DFT results

α-cristobalite SiO2(101) with 4.9 single silanols per nm², surface O atom (bonded to Si, and to Si of the adsorbate; level with the adsorbate-free surface's top heavy atom) beside the adsorbed product of the step O-SiMe2(NMe2)* + H2O2 → O-SiMe2(OOH)* + HNMe2 (earlier: SiMe2(NMe2)2 binds at O-H and loses NMe2 as HNMe2), coverage 0.61 per nm² by PBEsol ΔSCF on r²SCAN+rVV10 geometries (remark: its lab check passed, but had no case like this; the product may have lower forms) -> core-level O 1s binding energy (from the vacuum level of the adsorbate-free surface, calibrated to one measured line) 537.71 eV, core-level O 1s binding-energy shift (relative to the substrate's own line) -0.23 eV